Simulation summary

crystal & symmetry & case & theory & density of states within about 0.4 eV of the Fermi level [states/eV per atom] \\
\hline
ZrNb4VN6 & R3 & neutral N vacancy (site 1 of 2), 48-atom cell & PBEsol & 0.365 \\
MgHf2Zr & P4mm & Ca substituting for Mg, 1 in 9 & r²SCAN+SOC & 0.893 \\